| formula | symmetry | functional | remark | Curie–Weiss temperature [K] |
|---|---|---|---|---|
| LuMnO3 | P63cm | r²SCAN | - | -284 |
| Ca2TaMoO6 | No. 14 | r2SCAN+U | - | -92 |
| NiPtBi | P-3m1 | r²SCAN | - | 132 |
| V4AlSn | Cmmm | r²SCAN | With all its spins parallel, the crystal lies 31 meV per spin above this order in r2SCAN, which is far less than in the model. So its spins don't follow the model, and none of these values can be relied on | -913 |
| NaMnInF6 | No. 102 | r2SCAN+U | - | -1.6 |
| C12H8MnN2Se3Sn | No. 2 | r²SCAN | - | -141 |
| Cd2FeGeO4 | P1 | r2SCAN+U | - | -24 |
| Rb2Ba2IrO6 | C2/m | r²SCAN | - | -57 |